Simulation summary

monoclinic InGa8Al2 intermetallic (C2/m) by DFT-r2SCAN => unscreened plasma energy of free electrons 6.68 eV, least unscreened plasma energy over polarisations 6.51 eV, lowest plasmon 13.55 eV, plasmonic quality −ε1/ε2 at 633 nm 0.84, sunlight absorbed by an opaque piece 19 %, daylight through a 10 nm film 9 %
SrNb4O6 (P4/mmm) by DFT-r2SCAN => interband ε2 (0.5 eV) 5.8, interband ε2 (0.75 eV) 5.8, interband ε2 (1 eV) 5.8, interband ε2 (1.25 eV) 10, interband ε2 (1.5 eV) 10, interband ε2 (2 eV) 14